Computed values

| formula | space group | functional | result |
|---|---|---|---|
| LiInI₄O₁₂ | #2 | r2SCAN+rVV10 | valence band DOS mass 5.3 m_e; valence band effective density of states Nv at 300 K 3.1e+20 per cm³; energy spacing of the two uppermost valence bands 0.14 eV |
| K₄IBr₃ | #65 | r2SCAN+rVV10 shifted to the HSE06 gap | RI (long-wavelength limit) 1.65; ε∞ 2.71; refractive index n (λ = 589 nm) 1.67; optical birefringence (λ → ∞) 0.001; Δn(589 nm) 0.001; V-number 34 |
| PdF₄ | #19 | r2SCAN | computed direct gap Eg^dir 1.06 eV |
| RbBaCrO4 | Pnma | r2SCAN+U | cell volume per atom 17.3 Å^3/atom |